## Pt2MoSe4Te2 (Cm, no. 8)
r2SCAN+rVV10 results
DOS spin polarization near EF: 6.42 %
largest atomic spin magnetic moment: 1.086 Bohr magnetons

## C2ZnN2Se2 (C2/m, no. 12), at 0.5 GPa
r2SCAN+rVV10 results
calculated minimum direct band gap: 2.292 eV

## ZnIn2SnSb4 (Amm2)
PET-OMAD-S+D3(BJ) (machine-learned potential) results
relative energy vs. I-42m ordering: 6.620 meV per atom

## Al6N5As (R3, no. 146), +1% biaxial strain in (0001), no Poisson relaxation
HSE06 results
mean distance to the closest neighbouring atom: 1.954 Å
shortest As nearest-neighbour distance: 2.291 Å
d_max from As to its first coordination shell: 2.305 Å

## AuInO2 (P63/mmc)
HSE06 results
calculated minimum direct band gap: 2.455 eV

## TiCoGeSi (Pmn21)
MACE-MPA-0 (machine-learned potential) results
remark: without LO-TO splitting
ω_max(Γ): 329 cm^-1

## VZr2S4Se2 (P3m1, no. 156), at 2 GPa
optPBE-vdW results
density of states within about 0.2 eV of the Fermi energy: 0.373 states/eV per atom
DOS spin polarization near EF: -20.32 %
largest atomic spin magnetic moment: 0.946 Bohr magnetons

## PtMo2W (Amm2, no. 38)
PET-MAD-S 1.6 (machine-learned potential) results
bulk modulus B: 247 GPa

## Al2Si2S5O (Cm)
r2SCAN results
cell volume per atom: 17.6 Å^3/atom

## BiCo2SbO8 (Immm, no. 71)
MACE-MPA-0 (machine-learned potential) results
VRH shear modulus G: 57.63 GPa
isotropic Young's modulus in the Voigt–Reuss–Hill (VRH) scheme: 149.2 GPa
isotropic Poisson ratio (VRH): 0.294
polycrystalline longitudinal elastic wave velocity vl: 5.401 km s⁻¹
polycrystalline transverse sound velocity: 2.915 km s⁻¹
ΘD (elastic): 425.9 K

## xenon (P6_3/mmc, no. 194), at 4 GPa
PET-MAD-S 1.6+D3(BJ) (machine-learned potential) results
cell volume per atom: 42.2 Å^3/atom

## ordered Cr2In0.5Ga0.5 (P4/nmm, no. 129)
PET-OMat-S (machine-learned potential) results
remark: without LO-TO splitting
ω_max(Γ): 298 cm^-1

## Ta3TiMn8Ga4 (Pm-3m), on the lattice of Ta3TiMn8Al4
PBEsol results
magnetic moment per atom: 0.55 μ_B/atom

## ordered In0.2Al0.8P0.8As0.2 (R3m, no. 160)
r2SCAN results
average electron effective mass: 0.34 m_e

## Cd2Zn2Se3Te (C2)
HSE06 results
calculated bandgap energy: 1.72 eV

## Au2InAlSSe3 (P1)
SCAN results
calculated bandgap energy: 1.84 eV

## ZrIrNiSn (R3m), +1.2% uniaxial strain along [11-20]
HSE06 results
calculated bandgap energy: 0.00 eV

## Al3RhZn2 (R-3m, no. 166), at 10 GPa
PET-OMat-S (machine-learned potential) results
cell volume per atom: 14.6 Å^3/atom

## ZnAlNO (Pmc21)
LDA+U+SOC results
average electron effective mass: 0.27 m_e

## PrRbSe2 (R-3m, no. 166), at 0.5 GPa
PBEsol+U+SOC results
largest atomic spin magnetic moment: 1.854 Bohr magnetons
largest orbital moment magnitude on any atom: 2.275 Bohr magnetons

## Ni2PtMn (P4/mmm, no. 123)
optB88-vdW results
density of states within about 0.2 eV of the Fermi energy: 1.044 states/eV per atom
mean Fermi speed: 2.765 10⁵ m/s
DOS spin polarization near EF: 15.99 %
largest atomic spin magnetic moment: 3.193 Bohr magnetons

## Cr5Se4 (I4/m)
PBEsol results
cell volume per atom: 15.0 Å^3/atom

## CuAgRhY3Mg3 (P-6, no. 174)
HSE06 results
remark: doubtful
density of states within about 0.2 eV of the Fermi energy: 0.632 states/eV per atom

## Fe3Ta2Zr (P4/mmm, no. 123)
TPSS results
density of states within about 0.2 eV of the Fermi energy: 0.732 states/eV per atom
DOS spin polarization near EF: 62.07 %
largest atomic spin magnetic moment: 1.013 Bohr magnetons